| formula | case | method | remark | areal density of contacts from the film's O to the electrode's Zr [per nm²] | shortest length of contacts from the film's O to the electrode's Zr [Å] | mean length of contacts from the film's O to the electrode's Zr [Å] | areal density of contacts from the film's Zr to the electrode's N [per nm²] | shortest length of contacts from the film's Zr to the electrode's N [Å] | mean length of contacts from the film's Zr to the electrode's N [Å] |
|---|---|---|---|---|---|---|---|---|---|
| (001)-oriented polar orthorhombic Hf₀.₅Zr₀.₅O₂ film (space group Pca2_1) between two short-circuited ZrN(110) electrodes | 8 cation planes thick, ordered alloy, rock-salt ZrN strained to fit the film, abrupt single-domain model, polarization counted from cubic fluorite, at the interface that the polarization points toward | r2SCAN+rVV10 | not checked against measurements; the electrode is strained by up to 6.4%; an electrode reconstructed; the film reconstructed here | 15.1 | 2.13 | 2.20 | 7.6 | 2.15 | 2.25 |